- HfZrS2Te2, bismuth substituting for tellurium (next to 2 Hf and 1 Zr) in a sheet, dopant: Bi, 25%: HSE06 computed gap between filled and empty levels 0.000 eV
- Ge7C (space group Imm2), neutral carbon-on-germanium antisite defect (site 2 of 7), calculated in a cell of 32 atoms: HSE03 computed gap between filled and empty levels 0.164 eV
- RbAlC2O6 (space group R-3), neutral aluminum vacancy, calculated in a cell of 40 atoms: r2SCAN0 computed gap between filled and empty levels 0.000 eV, net spin moment of the cell 3 μB, largest spin moment on one atom 0.345 μB
- hexagonal WSi2 (space group P6222), Pd substituting for W, 1 in 9: SOGGA computed gap between filled and empty levels 0.000 eV
- Ta2Nb2As5P3 (space group Cm), neutral arsenic vacancy (next to 2 Nb, 3 P and 1 Ta), calculated in a cell of 36 atoms: PBEsol computed gap between filled and empty levels 0.000 eV
- Pt4S3Se4Te (space group P1), nitrogen substituting for sulfur (site 2 of 3), sublattice concentration 1/6: HSE06+D3(BJ) computed gap between filled and empty levels 0.000 eV
- Ga7AlTe4Se4 (space group P3m1), neutral gallium vacancy (site 6 of 7), calculated in a cell of 48 atoms: rVV10 (remark: doubtful: a label or description may not fit the structure that was computed) computed gap between filled and empty levels 0.000 eV
- Mo4S5Se3 (space group P3m1), antimony substituting for sulfur (site 1 of 5), dopant: Sb, 6.67%: HSE06+D3(BJ) (remark: doubtful: the k-mesh, or the interpolation on it, may be too coarse) computed gap between filled and empty levels 0.000 eV, net spin moment of the cell 1 μB, largest spin moment on one atom 0.255 μB
- Cd2HgSeTe2 (space group Cm): PBEsol+D3 computed gap between filled and empty levels 0.072 eV
- Cu2CdGeTe4 (space group I-42m), Ag substituting for Cu, 1 in 8: HSE06 computed gap between filled and empty levels 0.664 eV
- Cs4KCuO2Se (space group P4/mmm), neutral copper-on-selenium antisite defect, calculated in a cell of 36 atoms: PBEsol computed gap between filled and empty levels 0.000 eV
- Mo4S7Te (space group P3m1), neutral molybdenum vacancy (site 4 of 4), calculated in a cell of 36 atoms: SOGGA11 computed gap between filled and empty levels 0.000 eV
- Mg5VO6 (space group C2/m): PBEsol computed gap between filled and empty levels 0.654 eV
- Sr2Au2PAs (space group P-6m2), neutral phosphorus-on-arsenic antisite defect, calculated in a cell of 24 atoms: revTPSS computed gap between filled and empty levels 0.000 eV
- In2AsSb (space group Pm), neutral indium vacancy (site 3 of 6), calculated in a cell of 24 atoms: HSE06 computed gap between filled and empty levels 0.000 eV
- Li3H3N2 (space group Pm), sulfur substituting for nitrogen (4-fold site), sublattice concentration 1/8: vdW-DF2 computed gap between filled and empty levels 0.000 eV
- SnCl2 (space group C2/m), neutral Sn vacancy (6-fold site), 27-atom cell: PBE0-1/3 computed gap between filled and empty levels 3.306 eV
- Ag3CuF8 (space group R-3m), Au substituting for Cu, 1 in 4: PBEsol computed gap between filled and empty levels 0.000 eV
- Sc2S3 (space group Fddd), germanium substituting for sulfur (site 2 of 2), sublattice concentration 1/24: PBEsol computed gap between filled and empty levels 0.000 eV
- H8CdCuO4Cl4 (space group P-1), F substituting for Cl (2-fold site), 1 in 12: DD-RSH-CAM computed gap between filled and empty levels 6.533 eV, net spin moment of the cell 3 μB, largest spin moment on one atom 0.896 μB
- Mg2SnSiN4 (space group P2221), neutral silicon vacancy, calculated in a cell of 32 atoms: HSE06 computed gap between filled and empty levels 1.254 eV, largest spin moment on one atom 0.729 μB
- K3FeO2 (space group P41212), sulfur substituting for oxygen, sublattice concentration 1/8: PBEsol (remark: doubtful) computed gap between filled and empty levels 0.421 eV
- NaLiSeO4 (space group I-4), nitrogen substituting for oxygen, dopant: N, 6.25%: PBEsol computed gap between filled and empty levels 0.835 eV
- MgCdI4 (space group R-3m), aluminum substituting for cadmium, sublattice concentration 1/4: DSH (remark: doubtful: the k-mesh, or the interpolation on it, may be too coarse) computed gap between filled and empty levels 0.000 eV, net spin moment of the cell 0.500 μB, largest spin moment on one atom 0.164 μB
- FeSi-type RuSi, calcium substituting for ruthenium, sublattice concentration 1/16: r2SCAN computed gap between filled and empty levels 0.053 eV
- PtCuPS2 (space group Cmc21), nickel substituting for platinum, sublattice concentration 1/6: PBEsol computed gap between filled and empty levels 0.000 eV
- MnCl4 (space group P2/c), neutral chlorine interstitial, calculated in a cell of 30 atoms: rVV10 computed gap between filled and empty levels 0.220 eV
- In2Sb2S3Te3 (space group R3m), Zn substituting for In (next to 6 S), 25% Zn: HSE06+D3(BJ) computed gap between filled and empty levels 0.000 eV
- Ga3AlB4N8 (space group Pm), carbon substituting for nitrogen (site 2 of 8), dopant: C, 6.25%: mBEEF (remark: doubtful: the moment doesn't fit the electron count, so bands are partly filled on this k-mesh) computed gap between filled and empty levels 0.000 eV
- NbW2ReSe8 (space group Imm2), neutral W vacancy, 24-atom cell: LDA computed gap between filled and empty levels 0.000 eV
- epsilon-FeSi (space group P213), iridium substituting for silicon, dopant: Ir, 12.5%: HSE06 (remark: doubtful: the moment doesn't fit the electron count, so bands are partly filled on this k-mesh) computed gap between filled and empty levels 0.000 eV, net spin moment of the cell 15.74 μB, largest spin moment on one atom 2.560 μB
- LaBiO4 (space group P21/c): r2SCAN computed gap between filled and empty levels 1.354 eV